Calculated properties

When an oxygen vacancy in Cu<sub>2</sub>MoO<sub>4</sub> in #70 (at the defect's most favorable μ limit) is calculated with r2SCAN with HSE06 band edges, the E<sub>form</sub> (E<sub>F</sub> at midgap) is 2.52 eV.